Simulation summary

Formula; Space group; Case; Functional; Remark; Result
MgZn5O6; P3m1; +1% uniaxial strain parallel to [1-100]; PBEsol; -; strain energy per atom 0.333 meV/atom
Al3V3N8; P-6; shear strain of +1.5% between the [1-100] and [0001] directions; PET-OMat-S (machine-learned potential); -; "strain energy per atom 0.371 meV/atom; shear stress τ 0.629 GPa"
W2TiVO8; Pmmm; shear strain of +3.6% between the [010] and [001] directions; PET-OMat-S (machine-learned potential); doubtful: it relaxed to a cell whose proportions differ from the given one's by over 8%; "strain energy per atom 1.984 meV/atom; shear stress τ 1.524 GPa"
SnSiGe2; Cm; -2% isotropic strain within the (100) plane; GFN1-xTB (tight binding); -; "strain energy per atom 7.759 meV/atom; mean in-plane stress (negative in compression) -2.367 GPa"
SnSiO4; P2; +2% equibiaxial strain in (001), other strain components zero; rigid-ion Morse (force field); -; "strain energy per atom 1.165 meV/atom; mean in-plane stress (negative in compression) 0.531 GPa"
Mg3ZnSe4; R-3m; shear strain of +4.5% between the [0001] and [1-100] directions; PET-OMat-S (machine-learned potential); -; "strain energy per atom 4.367 meV/atom; shear stress τ 1.562 GPa"
Mn3Co3Pt2; P4mm; +2.4% uniaxial strain parallel to [110]; PET-OMat-S (machine-learned potential); not the ground state; "strain energy per atom 4.049 meV/atom; stress along the uniaxial loading direction (positive for tension) 4.038 GPa"
Ti2MoFe; P2/m; -1% uniaxial strain parallel to [001]; MACE-MPA-0 (machine-learned potential); -; "strain energy per atom 0.648 meV/atom; stress along the uniaxial loading direction (positive for tension) -1.422 GPa"
La2PbSnO6; R-3; -1.2% uniaxial strain parallel to [11-20]; MACE-MPA-0 (machine-learned potential); -; "strain energy per atom 0.824 meV/atom; stress along the uniaxial loading direction (positive for tension) -1.307 GPa"
GaAlAsSb; R3m; +1.5% uniaxial strain along [0001], other dimensions held; PBE; -; "strain energy per atom 1.988 meV/atom; stress along the uniaxial loading direction (positive for tension) 1.639 GPa"
BaSrHf2O6; P4/mmm; +1.5% isotropic strain within the (001) plane; PET-OMat-S (machine-learned potential); -; "strain energy per atom 7.034 meV/atom; mean in-plane stress (negative in compression) 5.014 GPa"
In3GaTeSe3; P3m1; +1% uniaxial strain parallel to [11-20]; MACE-MPA-0+D3(BJ) (machine-learned potential); -; "strain energy per atom 0.511 meV/atom; stress along the uniaxial loading direction (positive for tension) 0.538 GPa"